Simulation summary

When Pb substituting for Sn in Cu2ZnSnS4 [Pmn21] (1 in 4) is calculated with r2SCAN, the substitution energy is 0.8 eV.

We ran PBEsol on Pd substituting for Rh in Ca2Rh3P [R-3m] (1 in 12) and found that its substitution energy is -0.2 eV.